DFT results

When orthorhombic PtAu2Cu4 (Cmmm) is calculated with GGA-PBEsol, the mean atomic volume is 13.9 Å3/atom.

We ran r²SCAN+D3(BJ) on monoclinic InGa5Te3Se3 (Cm) (ε_biax = +1% in the (001) plane) and found that its mean atomic volume is 29.1 Å3/atom.